With PET-OMat-S+D3(BJ) (machine-learned potential), we obtain for monoclinic HfZrS$_{3}$Se in Pm (-2% uniaxial strain along [001]) (remark: without LO-TO splitting) a top optical phonon of 323 cm⁻¹.
Experiment gives Mg2SnO4 (Fd-3m) a density of 4.74 g/cm³. With r2SCAN, we obtain for monoclinic Mg$_{2}$SnO$_{4}$ in C2/m a density of 4.352 g/cm³, a mean distance to the nearest neighbour of 1.974 Å, a lattice constant a of 10.98 Å, a lattice constant b of 3.289 Å, a lattice constant c of 5.140 Å and a β of the conventional cell of 108.0 °.
Calculations on HgCd3Se2Te2 in Cmm2 with PET-OMat-S (machine-learned potential) yield an energy of formation of -0.44 eV per atom.
Calculations on Sc2O2S in P-3m1 with vdW-DF-cx yield a computed smallest direct gap of 2.897 eV.